Simulation summary

With DFT-r2SCAN, we obtain for an In atom (bonded to 6 O; 2.90 Å from the defect) at interstitial H (charge -1; as H on metal; nearest metals Ga at 1.7 Å, Zn at 1.8 Å, Ga at 2.5 Å, In at 2.9 Å and In at 3.2 Å) in a-InGaZnO4 cooled at a rate of 3 × 10¹² K/s (remark: such values missed their lab check, which had only other elements; a learned potential made the glass; usually not the lowest form at this charge) a QCC C_Q for In-115 of -313 MHz and a η (EFG) of 0.19.
With RPBE on rescaled r²SCAN geometries, we obtain for a suspended (110)-oriented film, 0.68 nm in thickness, of Ir (iridium) [Fm-3m, No. 225] (slab of 5 atomic layers, ordered F adlayer (9.5 atoms/nm²) on the top surface) (remark: this method missed its lab check on elements' work functions) a work function Φ averaged over both faces of 6.08 eV.
Calculations on Ta_Si in sinoite (disilicon dinitride oxide) with DD-RSH-CAM (remark: this charge state isn't settled) yield a nearest-neighbour Ta–O distance, charge state -2 of 1.79 Å, a distance of the Ta atom from the lattice site, charge -2 of 0.70 Å, a nearest-neighbour Ta–O distance, charge state -4 of 1.94 Å and a distance of the Ta atom from the lattice site, charge -4 of 0.78 Å.
With ωB97X-D3(BJ), we obtain for gaseous Hf(NH2)3(NMe2)⁺ (doublet, cation of: triamido(dimethylamido)hafnium) a zero-point energy E_ZP of 4.204 eV.
Calculations on Al3Ni2 [P-3m1, No. 164] (Al excess of 0.2 at.%) with PBEsol + dilute-defect thermodynamics (remark: the same calculation in r2SCAN missed its lab check on diffusion in compounds) yield an apparent activation energy for diffusion parallel to c by the Al vacancy mechanism at 300 °C, formation and migration energies combined of 4.10 eV and an apparent activation energy for diffusion parallel to c by the Ni vacancy mechanism at 300 °C, formation and migration energies combined of 3.02 eV.
Calculations on a Sn_Si-Ga_Si pair in diamond cubic silicon [Fd-3m, No. 227] (charge state 0, total spin 1/2, approximate point group C3v) with DFT-HSE06 (remark: probably depends on the cell's size) yield a net unpaired spin on all gallium atoms combined of 0.14 electrons, a net unpaired spin on all silicon atoms combined of 0.67 electrons and a net unpaired spin on all tin atoms combined of 0.19 electrons.
With RPBE+D4, we obtain for interstitial N at the coincidence interface of tetragonal MoSi2(110) with two sheets of graphene (a single solute atom per 0.71 nm², 4:13 in-plane cell ratio, misoriented by 13.9°, graphene strained 2.1%/1.8%) (remark: the same calculation in r2SCAN missed its lab check; an idealized interface, with no sites tried inside the graphene) a Rice-Wang change in work of separation per solute atom, solute on the MoSi2 fracture surface (negative if embrittling) of -0.24 eV.
With ωB97X-D3(BJ), we obtain for gaseous nBuSH⁺ (doublet, cation of: 1-butanethiol) a maximum Hirshfeld spin population on a single CH2 group of 0.08 and a spin population (Hirshfeld) of the SH moiety of 0.72.
Calculations on a C atom (in C2H6N; bonded to 3 H and N; one of 4 alike) of reacted Sn(NMe2)4 (split into C4H12N2Sn (on Mo) and 2 × C2H6N (on Mo)) on pristine Mo(110) (adsorbed at a surface density of 0.89 × 10¹⁴ per cm²) with r²SCAN on r²SCAN+rVV10 geometries (remark: other products may be lower) yield a ground-state partial charge on C from Bader analysis of 0.38 e, a Bader charge on C in the core-hole state, including the charge of the hole of -0.77 e, a Bader electron gain ΔN of the adsorbate in response to core ionization (overestimates the transferred charge) of 0.64 and an initial-state ΔBE(C 1s) range across like atoms (max − min) of 0.25 eV.
Calculations on the reaction C2H3O2* + H2 → AcOH + H* at a full inhibitor layer of acetic acid (bound by AcOH + OH* → C2H3O2* + H2O; 6.7 per nm²) on a-HfO2 slab with 6.7 surface OH per nm² (1.19 nm² slab cell, gas phase at 10 Pa) with transition-state theory on rev-vdW-DF2//r²SCAN+rVV10 (remark: r2SCAN+rVV10 missed its lab check on layers' densities and losses; one patch of a glass that a learned potential made; with estimated vibrations) yield an E_a for desorption of the gaseous product (Arrhenius, 250 °C) of 0.47 eV and a base-10 logarithm of the product desorption rate constant in s⁻¹ at 250 °C of 12.3.
With RPBE//r²SCAN+rVV10, we obtain for the etch step *PtCl + *Cl → PtCl2(g) (the Pt is an adatom, and takes Cl from the terrace) on Cl-covered Pt(111) (3.7 Cl atoms per nm² on the terrace) (in-plane supercell area: 1.07 nm2) (remark: not checked against measurements; a higher saddle may lie on the way; its electronic state is in doubt; the saddle may be that of another motion) an E_a of 0.33 eV and a reverse barrier from the adsorbed products of 0.42 eV.
Calculations on solid Ni(C4H7N2O2)2 (C4H7N2O2 has SMILES CC(=N[O-])C(C)=NO) (molecular crystal, space group C2/c) with r²SCAN+rVV10//rev-vdW-DF2 (remark: the same calculation in rev-vdW-DF2 missed its lab check on differences between like compounds; melting and decomposition are ignored; the crystal has an imaginary mode) yield a common logarithm of the equilibrium vapor pressure in Pa at 25 °C of -12.1, a common logarithm of the equilibrium vapor pressure in Pa at 200 °C of -1.6, a common logarithm of the equilibrium vapor pressure in Pa at 250 °C of 0.1, a common logarithm of the equilibrium vapor pressure in Pa at 300 °C of 1.5 and a subl. temp. (VP = 1 mmHg) of 601 K.